Computed values

compound	space group	theory	remark	heat of formation [eV atom⁻¹]	experiment
InSc2N	#166	SevenNet-0 (machine-learned potential)	-	-1.25	-
Au2Pt4Se3S3	#156	AM05	doubtful: it includes the strain energy of another functional's geometry	-0.23	-
NiNd2O4	#139	r²SCAN	-	-2.84	-
Co6Hf2B	#225	PBEsol	-	-0.48	-
HgPdCs2Br6	#139	LDA	doubtful: it includes the strain energy of another functional's geometry	-1.22	-
Hg2Sn2SeTe3	#166	PBEsol	-	-0.19	-
carbonyl sulfide (COS)	#160	r²SCAN	doubtful: it includes the strain energy of another functional's geometry	-0.57	-
Ti2CoRuSi2	R3m	PET-OMat-S (machine-learned potential)	-	-0.36	-
Li2CaAsP	I4mm	SCAN+rVV10	-	-0.94	-
Y6ScAlN8	P2/m	r²SCAN	-	-1.86	-
Fe7Si2O12	#15	r²SCAN	-	-1.88	-
TaYMg2O6	#146	HSE06	-	-3.15	-
GaAl5Ag12	#189	LDA	doubtful: it includes the strain energy of another functional's geometry	-0.12	-
Ag4SeF2	#10	r²SCAN	-	-0.68	-
Cu4Pd5	#139	OFR2	doubtful: it includes the strain energy of another functional's geometry	-0.07	-
chalcopyrite CdSiAs2	I-42d	rMS-RPBEl	-	-0.12	formation enthalpy -74.5 kJ/mol